Calculated properties

DFT (r2SCAN) run on L10-ordered FeAu (100) finished: work function φ = 4.26 eV
DFT (r2SCAN) run on Na₂Ni₂C₁₂O₁₂·2H₂O (P2₁/c) finished: bulk modulus B_0 = 51 GPa
DFT (r2SCAN) run on Sc3Ga5O12 (Ia-3d), neutral Ga vacancy finished: change in total cell magnetization due to one vacancy = 1 μ_B
DFT (r2SCAN) run on Re₃Co (P6₃/mmc) finished: rigidity modulus = 178 GPa, elastic modulus = 457 GPa
DFT (r2SCAN) run on Sm₃GaO₆ (Cmc2₁) finished: bulk modulus B_0 = 145 GPa
hybrid DFT (HSE06) run on SrLaAl₃O₇ (Cmm2) finished: computed energy gap = 6.12 eV
r2SCANh run on Cu₈Ga₇AsO₁₆ (C2/m) finished: total magnetic moment per atom = 0.00 Bohr magnetons per atom
r2SCAN+rVV10 run on Sc₅S₇ (C2/m) finished: density = 3.26 g/cm^3, energy above the lowest-energy combination of other phases = 41 meV atom⁻¹, cohesive energy per atom = 5.74 eV/atom, density of states at the Fermi level = 0.17 per eV per atom
r2SCAN+rVV10 run on CsHf₂(AsO₄)₃ (R3̄c) finished: bulk modulus B_0 = 91 GPa
hybrid DFT (HSE06) run on BaAg₂Te₂ (Pnma) finished: computed smallest direct band-gap energy E_g,dir = 1.48 eV
DFT (r2SCAN) run on nickeline (NiAs) (P6₃/mmc), (101̄2)-oriented surface, NM calculation finished: work function φ = 5.05 eV
r2SCAN+rVV10 run on TiRh₂Cu (Fm3̄m) finished: density = 9.81 g/cm^3, energy above the lowest-energy combination of other phases = 25 meV atom⁻¹, cohesive energy per atom = 5.73 eV/atom, density of states at the Fermi level = 0.90 per eV per atom
G0W0@r2SCAN run on BaTe3 (P-421m) finished: computed G₀W₀ quasiparticle band gap = 1.66 eV
DFT (r2SCAN) run on Sc₂CdN (Cmcm) finished: total magnetic moment per atom = 0.00 Bohr magnetons per atom
the study of a defect (r2SCAN, against HSE06's band edges, with one trapped carrier's self-interaction removed) run on α-Y₂TiO₅, interstitial Al (Alᵢ) finished: defect formation energy (DFE) with E_F at the center of the band gap, under defect-favoring growth conditions = -0.93 eV, interstitial formation energy at mid-gap (elemental reference) = -1.98 eV
DFT (r2SCAN) run on AuGaO₂ (P6₃/mmc) finished: ΔH_f = -1.32 eV/atom